Simulation summary

Q: What does transition-state theory on ωB97M-V//r2SCAN+rVV10 give for the reaction O-H* + Ru(tmm)(CO)3 → O-Ru(CO)3(tmm·H)* (Ru(tmm)(CO)3 = tricarbonyl(trimethylenemethane)ruthenium) at a full inhibitor layer of (dimethylamino)dimethyl(octyl)silane (bound by SiMe2(nOct)(NMe2) + H* → SiC10H23* + C2H7N; 2.8 per nm²), less one molecule per cell, on amorphous SiO2 with 4.1 OH per nm² (1.45 nm² cell, gas at 10 Pa) (remark: not checked against measurements; one patch of a glass that a learned potential made; the product can fall back, so it assumes a further step that takes 1 s; the reference layer relaxed to a lower form; the slab has a lower form; with estimated vibrations)?
A: The log10 of the net turnover frequency in s⁻¹ at 150 °C, neglecting competing reactions is -12.7, the log10 of the net turnover frequency in s⁻¹ at 250 °C, neglecting competing reactions is -10.8 and the log10 of the net turnover frequency in s⁻¹ at 350 °C, neglecting competing reactions is -11.0.

Q: What does transition-state theory on rev-vdW-DF2//r2SCAN+rVV10 give for the reaction [C7H8N]* + Ru(EtCp)2 → EtCp* + [C7H8N]Ru(EtCp) (Ru(EtCp)2 = bis(ethylcyclopentadienyl)ruthenium) at a full inhibitor layer of p-toluidine (bound by toluidine → C7H8N* + ½ H2; 5.6 per nm²), less one molecule per cell, on clean TiN(100) (1.78 nm² supercell, gas pressure 10 Pa) (remark: not checked against measurements; a surface atom is drawn up, over an unknown barrier; an inhibitor lifts off the surface, over an unknown barrier; from a constrained structure, not a true saddle; its electronic state is in doubt; the final products' energy is unknown; with estimated vibrations)?
A: The log10 of the net turnover frequency in s⁻¹ at 150 °C, neglecting competing reactions is -78.7, the log10 of the net turnover frequency in s⁻¹ at 250 °C, neglecting competing reactions is -63.8 and the log10 of the net turnover frequency in s⁻¹ at 350 °C, neglecting competing reactions is -53.7.

Q: What does transition-state theory on optB88-vdW//r2SCAN+rVV10 give for the reaction Co(CO)3(NO) → O* + C3CoNO3* on Cu(111) (clean surface) (0.88 nm² supercell, gas pressure 10 Pa) (remark: r2SCAN+rVV10 missed its lab check on sticking probabilities; the product can fall back, so it assumes a further step that takes 1 s)?
A: The log10 of the net turnover frequency in s⁻¹ at 150 °C, neglecting competing reactions is -3.1, the log10 of the net turnover frequency in s⁻¹ at 250 °C, neglecting competing reactions is -2.9, the log10 of the net turnover frequency in s⁻¹ at 350 °C, neglecting competing reactions is -4.3 and the log10 of the net turnover frequency in s⁻¹ at 450 °C, neglecting competing reactions is -5.7.

Task: estimate the transition-state theory on r2SCAN+rVV10 result for the reaction Ru(C6H6)(chd·H)* + H2 → RuH(C6H6)* + chd·H2 on amorphous HfO2 (6.7 OH per nm²) after chemisorption of Ru(C6H6)(chd) as O-Ru(C6H6)(chd·H)* at O-H* sites, with no ligand released (1.19 nm² supercell, gas pressure 10 Pa) (remark: not checked against measurements; a lower path may exist; one patch of a glass that a learned potential made; other bonds change too).
Answer: log10 of the net turnover frequency in s⁻¹ at 150 °C, neglecting competing reactions -5.8, log10 of the net turnover frequency in s⁻¹ at 250 °C, neglecting competing reactions -4.0, log10 of the net turnover frequency in s⁻¹ at 350 °C, neglecting competing reactions -2.8 and log10 of the net turnover frequency in s⁻¹ at 450 °C, neglecting competing reactions -2.0

Task: estimate the transition-state theory on rev-vdW-DF2//r2SCAN+rVV10 result for the reaction HfCl4 → HfCl3* + Cl* at a full inhibitor layer of p-toluidine (bound by toluidine → C7H8N* + ½ H2; 1.9 per nm²), less one molecule per cell, on Ru(0001) (clean surface) (1.57 nm² supercell, gas pressure 10 Pa) (remark: not checked against measurements; the product can fall back, so it assumes a further step that takes 1 s; with estimated vibrations).
Answer: log10 of the net turnover frequency in s⁻¹ at 150 °C, neglecting competing reactions 4.0, log10 of the net turnover frequency in s⁻¹ at 250 °C, neglecting competing reactions 3.6 and log10 of the net turnover frequency in s⁻¹ at 350 °C, neglecting competing reactions 3.2

Task: estimate the transition-state theory on optB88-vdW//r2SCAN+rVV10 result for the reaction [C4H9S]* + WF6 → F* + [C4H9S]WF5* at a full inhibitor layer of butanethiol (bound by BuSH → C4H9S* + ½ H2; 6.1 per nm²) on bare W(110) (1.48 nm² cell, gas at 10 Pa) (remark: not checked against measurements; a higher saddle may lie on the way; an inhibitor lifts off the surface, over an unknown barrier; from a constrained structure, not a true saddle; includes a rearrangement of the surface; the adsorbed precursor is ionized, so this holds only at about one per cell; the product can fall back, so it assumes a further step that takes 1 s; the top may be a constrained point on the way into the layer; with estimated vibrations).
Answer: log10 of the net turnover frequency in s⁻¹ at 250 °C, neglecting competing reactions -14.6, log10 of the net turnover frequency in s⁻¹ at 400 °C, neglecting competing reactions -14.5 and log10 of the net turnover frequency in s⁻¹ at 550 °C, neglecting competing reactions -14.4